Calculated properties

r2SCAN gives MnPdGe (P-62m) an epitaxial strain on silicon (111) at the optimal symmetry-conserving lattice match of 0.8 %, a minimal coincident interface area (MCIA) with Si(111) at 2% tolerance of 39 Å², a misfit strain for the best simple symmetry-preserving match to Si(111) of 0.8 % and a strain ε at the optimal simple lattice match with Si(111) of 0.8 %.

r2SCAN predicts that rhombohedral barium lutetium oxide (Ba3Lu4O9) (R32) has an epitaxial strain on silicon (111) at the optimal symmetry-conserving lattice match of 11.1 %, a minimal coincident interface area (MCIA) with Si(111) at 2% tolerance of 90 Å², a misfit strain for the best simple symmetry-preserving match to Si(111) of 11.1 % and a strain ε at the optimal simple lattice match with Si(111) of 11.1 %.

r2SCAN predicts that Fe3Si (Fm-3m) has an epitaxial strain on silicon (111) at the optimal symmetry-conserving lattice match of 3.1 %, a minimal coincident interface area (MCIA) with Si(111) at 2% tolerance of 167 Å², a misfit strain for the best simple symmetry-preserving match to Si(111) of 3.1 % and a strain ε at the optimal simple lattice match with Si(111) of 3.1 %.

r2SCAN predicts that hexagonal Mn3Ge has an epitaxial strain on silicon (111) at the optimal symmetry-conserving lattice match of 16.9 %, a minimal coincident interface area (MCIA) with Si(111) at 2% tolerance of 167 Å², a misfit strain for the best simple symmetry-preserving match to Si(111) of 24.6 % and a strain ε at the optimal simple lattice match with Si(111) of 12.7 %.